Computed values

W2C in P-31m, No. 162, N trapped at a vacancy of C, energetically most favorable C site, N adjacent to 6 W by PBEsol on rescaled r2SCAN geometries (remark: not checked against measurements; the lowest interstitial has a host atom off its site, which may take a high barrier to reach; in the undisturbed crystal it would dissolve less, bind to vacancies more strongly and perhaps move faster; includes the vacancy's move to another kind of site) -> binding energy of interstitial nitrogen to the vacancy excluding ZPE (positive for attraction) 1.12 eV, trapping energy of interstitial nitrogen at the vacancy (positive if trapping is favourable, including r2SCAN zero-point energy) 1.12 eV